First-principles data

According to r²SCAN, substitutional As on Si sites at the (113) twin boundary of C54-TiSi2 (substituting on the most open Si site, one solute atom per 0.72 nm², with a the shortest axis and c the longest) (remark: not checked against measurements) has a segregation energy relative to a substitutional site in bulk TiSi2 (negative = favorable segregation) of -0.20 eV.